Nb6/Mo(110), unreacted with the surface by RPBE (remark: the same calculation in r2SCAN+rVV10 missed its lab check) → E(heaped or upright) − E(flat-lying) 1.47 eV
ordered GeSe0.75S0.25 (space group P-1, #2), Br substituting for Se, an ordered alloy, on the 2i site with 3 Ge neighbours at a mean 2.56 Å, with the pure elements as reservoirs by r2SCAN+rVV10 with HSE06 band edges (remark: not checked against measurements) → formation energy for EF in the middle of the band gap 0.38 eV, favored charge state for the Fermi level at the gap center 1 e
gaseous Bi(NH2)3, name: triamidobismuth by G0W0@ωB97X-D3(BJ)//ωB97X-D3(BJ) → binding energy of occupied level 1, counted from the highest, with levels of like energy grouped 8.5 eV
AlN, Al-site vacancy complexed with Mg substituting for Al, net spin 2 μB at charge +2 and 1 μB at charge +1, in a metastable form at charge +1 by r2SCAN (remark: the same atoms are lower as another defect; one charge is never the lowest (negative U); this method missed its lab check) → (+2/+1) thermodynamic transition level above the valence band edge 0.28 eV, (+2/+1) thermodynamic transition level below the conduction band edge 4.63 eV
HfSiO4 (space group I41/amd, #141), N substituting for O, net spin 1 μB at charge +4 and 2 μB at charge +3 by HISS (remark: it has rearranged away from the named sites; the same atoms are lower as another defect; one charge is never the lowest (negative U); the spin is unsure; one vibration describes it poorly; from an extrapolated curve; such values missed their lab check) → Huang–Rhys factor for lattice relaxation after the charge-state change +3 → +4, evaluated in charge state +4 72
hexagonal La2O3, Co substituting for La, net spin 5 μB at charge +3 and 6 μB at charge +2 by HISS + one-dimensional multiphonon theory with HSE06 coupling (remark: the same atoms are lower as another defect; may be a broken-symmetry spin state; the spin is unsure; the host also self-traps holes; such values missed their lab check badly, and real capture can be far faster) → σp (direct multiphonon, 300 K, q = +2) 2.8e-18 cm²
a-LaAlO3, reaction La-O + H2 → La-H + H-O of one molecule with one La-O bond, at one 2.64 Å bond picked as typical, with the attacked La bonded to 7 O, and the leaving O to 2 Al and 1 La at angles of 92° and 113° to the bond, in the product by r2SCAN+rVV10 (remark: a learned potential made the glass; other bonds change too; the attacked bond doesn't fully break) → Bader charge on the attacked La atom 2.11 e, atoms-in-molecules (AIM) net charge of the leaving oxygen -1.50 e, Bader charge of the molecule's attacking hydrogen -0.71 e, q_Bader(transferred H) 0.62 e
the gas-phase silylation GeCl4 + Si2Cl6 → GeCl3SiCl3 + SiCl4 by ωB97M-V//ωB97X-D3(BJ) (remark: not checked against measurements) → enthalpy barrier at 298 K with respect to the free reactants on the singlet potential energy surface 297.9 kJ mol⁻¹
adsorbate-free Co(0001), Si atom (in SiH2; bonded to 2 H, and to 3 Co of the surface) of the adsorbed product of the step SiH2Cl* → SiH2* + Cl* (earlier: SiH2Cl2 dissociates at its bond to Cl), coverage 1.19 per nm² by RPBE ΔSCF on r2SCAN+rVV10 geometries (remark: not checked against measurements; the product may have lower forms) → EB(Si 2p3/2) + Φ(adsorbate-free surface) − EB(Si 2p3/2, Si bonded to 2 H and 2 Cl in SiH2Cl2 gas) -4.65 eV
surface reaction RhCl(CO)2(ads) → Rh(CO)2(ads) + Cl(ads) on Al/Rh-terminated RhAl(110) with 15.8 Rh adatoms per nm², 1.01 nm² cell by RPBE//rev-vdW-DF2 (remark: the clean surface's value is doubtful) → TS energy shift, covered minus clean surface, gas-referenced -0.43 eV
c-BN, B-site vacancy complexed with C substituting for B, charge 0, spin 1, about Cs symmetry, nucleus: N with 3 B at 1.51 to 1.52 Å, with the most spin by HSE06 → smallest-magnitude principal value of the ¹⁴N hyperfine tensor 10.8 MHz, ¹⁴N A-tensor eigenvalue of intermediate magnitude 11.2 MHz, principal ¹⁴N hyperfine coupling constant of largest magnitude 54.7 MHz, core contribution to A_iso(¹⁴N) -14.5 MHz
InP (F-43m) with Sc on 1.56% of the In sites (3.1×10²⁰ cm⁻³), periodic array of neutral dopants, at the undoped r2SCAN+rVV10 lattice, no spin-orbit coupling by r2SCAN (remark: not checked against measurements) → zone-folding-corrected conduction-band group velocity relative to the undoped band's, at the Fermi level that one electron per dopant would give 0.88, conduction-band spectral weight after unfolding, at the energy one electron per impurity atom would reach 89 %, scandium admixture in the conduction band at the level reached if each dopant gave one electron 5.4 %, pre-doping CB weight on the replaced atom at EF for 1 e⁻ per dopant 0.9 %